## fluorinated monoclinic HfO2(001), with 7.6 bridging F per nm², surface Hf atom (bonded to 4 O and 2 F, and to O of the adsorbate; 1.1 Å below the adsorbate-free surface's top heavy atom; one of 2 alike) beside intact adsorbed Mo(CO)6, coverage 0.95 per nm²
PBEsol ΔSCF on r2SCAN+rVV10 geometries results
remark: its lab check passed, but had no case like this; one of several forms of this termination; the surface is metastable, as it has a lower form; less sure for a transition metal in a compound
Hf 4f7/2 relative binding energy (substrate line set to zero): 0.15 eV